We ran DFT (PBEsol) on Au4Cu4Ge [I4/mmm] and found that its lowest Γ-point phonon frequency excluding acoustic modes (imaginary reported as negative) is 10.14 cm⁻¹.